Formula & Symmetry & System & Method & Remark & Result \\
\hline
the reaction SiH2F2* → SiH2F* + F* on Si-terminated IrSi(011) (axes b < a < c) & - & - & optB88-vdW//rev-vdW-DF2 & not checked against measurements & reaction energy (each species adsorbed separately) -1.35 eV \\
full-Heusler LiRhGa$_2$ & - & - & RPBE + Boltzmann transport with electron-phonon scattering & the same calculation in r2SCAN missed its lab check on Hall coefficients for a constant mean free path & ordinary weak-field Hall coefficient at 295 K (negative if electron-like) 0.770 ×10⁻¹⁰ m³/C; phonon-limited Hall mobility at 295 K 3.6 cm²/(V s) \\
monoclinic zirconium oxide & P2$_1$/c & interstitial Zn (Zn$_{i}$) & HSE06 & - & distance from the Zn atom to its nearest neighbour, O (charge +2) 1.92 Å; distance from the Zn atom to its nearest neighbour, O (charge 0) 1.92 Å \\
Ti(C2H5)I3 adsorbed on Al-terminated Al3Ti(110) & - & - & rev-vdW-DF2 & - & shortest bond from adsorbate Ti to surface Al 2.77 Å; shortest bond from adsorbate Ti to surface Ti 2.79 Å; shortest bond from adsorbate C to surface Al 2.14 Å; shortest bond from adsorbate I to surface Al 2.71 Å; Ti-C bond length within the adsorbate 2.42 Å; Ti-H bond length within the adsorbate 2.08 Å \\
polar orthorhombic (Pca21) HfO2 with In on 12.5% of the cation sites and Ta on 12.5% of the cation sites & - & stress-free, one quasi-random Hf24In4Ta4O64 cell, lowest unconstrained path found for polarization reversal in 32 formula units & HSE06 on r2SCAN+rVV10 geometries & the saddle is unconfirmed & calculated band gap (at the transition state) 5.59 eV \\
amorphous InGaZnO4 of low density (5.53 g/cm³) & - & Ga atom (bonded to 4 O; 3.47 Å from the defect) at an O vacancy (charge 0; the missing O was bonded to 4 In; nearest metals In at 2.0 Å, In at 2.1 Å, In at 2.5 Å, In at 2.5 Å and Ga at 3.5 Å) & r2SCAN & such values missed their lab check; a learned potential made the glass & quadrupole coupling C_Q of ⁷¹Ga 12.9 MHz; field-gradient asymmetry η 0.59 \\
Si (elemental silicon) & Fd$\bar{3}$m & interstitial Ar at the (111) extrinsic stacking fault, charge 0 & HSE06 on r2SCAN geometries (VASP) & not checked against measurements & segregation energy (on the lowest site in or beside the fault, negative if bound) -1.686 eV \\
gas-phase reaction As(OMe)3 → AsH(OMe)2 + HCHO & - & - & r2SCAN-D4//PBE0-D3(BJ) & not checked against measurements & activation enthalpy at 298 K (one step) 196.5 kJ/mol \\
diamond-cubic Si (Fd-3m) with 3.12% of its atoms replaced by Sb (1.5×10²¹ cm⁻³) & - & periodic array of neutral dopants, at the undoped r2SCAN lattice, no spin-orbit coupling & TASK on r2SCAN geometries & the same calculation in HSE06 missed its lab check & calculated change in the band gap on doping (between the host-like band edges) -0.059 eV \\
the gas-phase dissociative electron attachment e⁻ + Co(MeCp)(CO) → Co(MeCp)⁻ + CO & - & - & ωB97M-V//ωB97X-D3(BJ) & not checked against measurements & thermochemical threshold energy at 0 K 1.18 eV \\
F solute at the Σ9 (221)[1$\bar{1}$0] STGB in fcc Rh & - & substituting for Rh, 2.31 solute atoms per nm² & LAK + Landauer transport & the same calculation in r2SCAN missed its lab check on pure metals' clean boundaries; may not be converged & specific resistance added to the clean boundary's 0.047 fΩ m²; specific resistance 0.443 fΩ m²; mean electron reflection probability 50.2 %; Landauer conductance per area 1.132 ×10¹⁵ S/m² \\
[Ta(C$_2$O$_4$)(OH)$_4$]⁻ anion in water & - & octahedral, singlet, ligand bound by 2 carboxyl O; ligand, in any protonation state: oxalate & B3LYP-D4/C-PCM with 12 explicit outer waters & - & mean bond length from Ta to the ligand's carboxyl O 2.151 Å; mean bond length from Ta to hydroxide 1.945 Å; number of hydrogen bonds donated to the outer waters 4; number of hydrogen bonds accepted from the outer waters 7 \\
product-side complex on the gas-phase ligand-exchange pathway from ReF$_6$ + Al(CH$_3$)$_3$ to Re(CH$_3$)F$_5$ + Al(CH$_3$)$_2$F & - & doublet & PBE0-D3(BJ)//ωB97X-D3(BJ) & not checked against measurements; strong spin-orbit coupling is left out & enthalpy at 298 K relative to the separated reactants -191.7 kJ/mol \\
bare Mo(110) & - & full inhibitor layer of aniline (bound by aniline → C6H6N* + ½ H2), 1.54 nm² cell, 2.6 molecules per nm² & r2SCAN+rVV10 & - & mean length of the N-Mo bonds to the surface 2.29 Å; mean length of the C-Mo bonds to the surface 2.43 Å; mean Bader charge of a molecule's largest adsorbed fragment -1.66 e; change in the cell's dipole moment from the uninhibited surface (positive if its positive end points outward) 1.37 e Å \\
HF$_2$⁻-induced Si–Si bond breaking in water at a SiH$_2$-Si edge position of the H-passivated Si10 cage mimicking Si(100) & - & 3 further explicit waters, etchant at 1 mol/L, associative path & r2SCAN-D4/SMD//B3LYP-D4 & this method missed its lab check; no saddle was found, so a constrained structure stands in for it & Gibbs energy of the second transition state relative to the separated reactants (Si-Si breaks, 25 °C) 97.9 kJ/mol \\
AlHF* on Ru(0001) & - & - & r2SCAN+rVV10//rev-vdW-DF2 & the same calculation in rev-vdW-DF2 missed its lab check & formation energy (against Al(s) and HF(g)) -3.64 eV \\
Ge_2Si≡Ge• centre near the interface of SiO$_2$ on relaxed Si$_{0.25}$Ge$_{0.75}$(001) & - & 0.5 Å into the Si0.25Ge0.75 from interface 2, total charge 0, reaction: Ge• + H2 → Ge-H + H & RPBE & one path at one site in one model; the released atom ends up bonded, not free; the reactants have a lower arrangement; the same calculation in HSE06 missed its lab check & energy of the initial state relative to the neutral dangling bond alone and H2 in the gas 0.95 eV \\
F-for-O substitution in amorphous In-Ga oxide with 2 In to every 1 Ga & - & at an O site originally bonded to Ga at 1.87 Å, Ga at 1.92 Å, In at 2.24 Å & DD-PBE0 & a learned potential made the glass; not checked against measurements; one site in one model; may include the glass's own relaxation; includes a lasting rearrangement of the glass & transition level below conduction band (+1/-1) -0.42 eV \\
aqueous oxidation of the Si-H bond of Si(OSiH3)(SiH3)2-H (a cluster model of silicon's native oxide) by H2O2 & - & 3 further explicit waters, etchant at 1 mol/L, multistep oxidation & PBE0-D3(BJ)/SMD//B3LYP-D4 & this method missed its lab check; in ωB97M-V/SMD it lies below a neighboring minimum, so is no barrier from that side & Gibbs energy of the first transition state relative to the separated reactants (Si-O forms and 2 H transfers, 25 °C) 69.8 kJ/mol \\
bare Ru(0001) vs. a-TiO$_2$ (4.1 OH/nm²) & - & initial uptake of tricarbonyl(trimethylenemethane)ruthenium after the inhibitor 3-hexyne (100 Pa; a layer with a one-molecule gap in each cell wherever it stays), precursor at 10 Pa & transition-state theory on r2SCAN+rVV10 (no better than guessing on published processes) & this method missed its lab check on sticking probabilities; first steps on ideal surfaces, not a film's selectivity; one patch of a glass that a learned potential made; the limits are for a further step that takes 1 s or no time; this approach missed its lab check on selectivity; uptake on Ru(0001) is rough; uptake on TiO2 is rough & lower limit of log10 of the uptake rate on Ru(0001) over that on TiO2 (350 °C) -2.2; upper limit of log10 of the uptake rate on Ru(0001) over that on TiO2 (350 °C) -0.3 \\
Fe (elemental iron) & Im$\bar{3}$m & N–vacancy complex, ferromagnetic, vacancies in equilibrium, under 1 bar each of NH3 and H2, if no compound forms & r2SCAN on rescaled RPBE geometries & not checked against measurements; this functional tends to overestimate metals' moments & log10 of the solubility in N atoms per host atom (100 °C) -25.5; log10 of the solubility in N atoms per host atom (400 °C) -13.2; log10 of the solubility in N atoms per host atom (800 °C) -7.3 \\
Pb + S dissociation channel of the isolated PbS molecule & - & - & r2SCAN-D4//ωB97X-D3(BJ) & not checked against measurements; an atom's spin-orbit lowering may be too small & bond dissociation energy at 0 K 3.87 eV \\
NH$_2$/NH-terminated amorphous Si$_3$N$_4$ (4.3 NH$_2$/nm², 4.3 NH/nm²) & - & Co(CO)3(NO) adsorbed, 1.16 nm² cell, gas at 10 Pa & transition-state theory on rev-vdW-DF2//r2SCAN+rVV10 & not checked against measurements; one patch of a glass that a learned potential made; the reference surface relaxed to a lower form; the slab has a lower form & log10 of the equilibrium fractional coverage by the intact molecule, ignoring reactions (250 °C) -9.6 \\
AlN (aluminium nitride) & P6$_3$mc & wurtzite structure, in shear on (10-11) along [-12-10], other stresses relaxed & RPBE & - & true shear stress (at 21% shear strain) 19.7 GPa; true shear stress (at 24.5% shear strain) 20.9 GPa; true shear stress (at 28% shear strain) 20.2 GPa \\
dissociation of gas-phase SnCl$_2$(NH$_3$) on electron capture into neutral Cl and a loose fragment complex of overall formula SnCl(NH$_3$)⁻ & - & - & r2SCAN-D4//ωB97X-D3(BJ) & not checked against measurements & thermochemical threshold energy at 0 K 3.21 eV \\
the gas-phase oxidative addition Co(CH2CHCH2)(CO)2 + NH3 → CoH(CH2CHCH2)(NH2)(CO)2 & - & - & PW6B95-D3(BJ)//ωB97X-D3(BJ) & the same calculation in ωB97M-V missed its lab check on transition metals' reaction enthalpies; a species has a lower, rearranged form & reaction enthalpy at 298 K 126.1 kJ/mol \\
aqueous silicon–hydrogen bond oxidation in the Si(SiH$_3$)(SnH$_3$)(OH)–H cluster model of SiGeSn with H$_2$O$_2$ as the oxidant & - & 3 further explicit waters, etchant at 1 mol/L, one-step oxidation & r2SCAN-D4/SMD//B3LYP-D4 & this method missed its lab check; B3LYP-D4 and ωB97M-V disagree, so the saddle may be misplaced; a lower path may exist & Gibbs energy barrier at 25 °C (largest rise from the reactants or any minimum reached first) 81.9 kJ/mol; log10 of the Eyring rate per bond in s⁻¹ (25 °C, 1 mol/L of etchant) -1.6 \\
gaseous SiH2(tBu) & - & name: (tert-butyl)dihydridosilicon & binary-encounter-Bethe (BEB) theory on Hartree-Fock orbitals with an ωB97M-V threshold & not checked against measurements & electron-impact ionization rate coefficient (Maxwellian electrons, kT = 2 eV) 5.4e-16 m³/s; electron-impact ionization rate coefficient (Maxwellian electrons, kT = 3 eV) 3.5e-15 m³/s; electron-impact ionization rate coefficient (Maxwellian electrons, kT = 5 eV) 2.1e-14 m³/s; electron-impact ionization rate coefficient (Maxwellian electrons, kT = 10 eV) 1e-13 m³/s \\
Mo2N & I41/amd & Ta migration by the vacancy mechanism, on Mo's site, paired with a vacancy of Mo & r2SCAN & not checked against measurements; the host's order may not be its lowest; the perfect host can distort, which makes this less sure & solute-vacancy binding energy (positive if they attract) 0.05 eV \\
H_i near the SiO$_2$/Si$_{0.75}$Ge$_{0.25}$(001) interface, Si$_{0.75}$Ge$_{0.25}$ strained to Si & - & 1.9 Å into the amorphous SiO2 from interface 2, bonded to 1 O at charge +1, bonded to 1 Si at charge -1 & HSE06 & one site in one model; a metastable level; a lower state of another sort isn't counted; the H stays a proton, with its electrons on the stack's own atoms; this method missed its lab check & transition level above valence band of Si0.75Ge0.25 (+1/0) 0.74 eV; transition level below conduction band of Si0.75Ge0.25 (+1/0) 0.17 eV; transition level above valence band of amorphous SiO2 (+1/0) 5.02 eV; transition level below conduction band of amorphous SiO2 (+1/0) 2.45 eV \\
an extra Ge atom in amorphous SiO2 & - & charge +2, Fermi level at mid-gap, mean over cells' lowest sites & DD-PBE0 on r2SCAN geometries & not checked against measurements; a learned potential made the glass & solution energy (against a free Ge atom) -0.94 eV \\
gas-phase reaction SiCl4 → SiCl3 + Cl & - & - & r2SCAN-D4//PBE0-D3(BJ) & - & bond dissociation enthalpy at 298 K 441.7 kJ/mol \\